HSE06@PBE run on MgCdS2 (P3m1), (11-20) surface, 6.0 Å film finished: electron affinity = 3.20 eV
DFT (PBE) run on NaLiS2 (C2/m), (010) face, 6.9 Å film finished: electron affinity = 3.57 eV
HSE03 run on Mo3Se2S4, sheet finished: electron affinity = 4.11 eV
LAK run on AlGa5Se6, sheet (remark: doubtful) finished: electron affinity = 3.35 eV